Calculated properties

At the ωB97M-V//ωB97X-D3(BJ) level, the gas-phase dissociation Ir(CO)2(NO)⁻ → Ir(CO)(NO)⁻ + CO (remark: not checked against measurements; spin-contaminated) shows a dissociation energy at 0 K of 2.22 eV.
According to PBE0-D3(BJ)//ωB97X-D3(BJ), the product complex of the gas-phase protolysis MoCp(CO)2(NO) + CH3OH → Mo(CH3O)(CO)2(NO) + CpH (singlet state) (remark: not checked against measurements) has an enthalpy at 298 K relative to the separated reactants of 73.7 kJ/mol.
According to HSE, Sb≡C3 in place of •Si≡C3 near the {0001} 4H-SiC–SiO2 interface (depth 0.8 Å in the 4H-SiC, SiO2 on Si-face (0001), interface 1) (remark: one site in one model; shallow levels aren't counted) has a stable charge with the Fermi level at the VBM of 4H-SiC of 1 e and a stable charge with the Fermi level at the CBM of 4H-SiC of 0.00 e.
At the transition-state theory on ωB97M-V//r2SCAN+rVV10 level, Mo(CO)6 adsorbed on a full inhibitor layer of 2,2,6,6-tetramethyl-3,5-heptanedione (enol) (bound by Hthd + OH* → C11H19O2* + H2O; 1.4 per nm²), less one molecule per cell, on amorphous SiO2 with 4.1 OH per nm² (1.45 nm² cell, gas at 10 Pa) (remark: not checked against measurements; one patch of a glass that a learned potential made; the slab has a lower form; with estimated vibrations) shows a log10 of the equilibrium fractional coverage by the intact molecule, ignoring reactions (250 °C) of -4.8.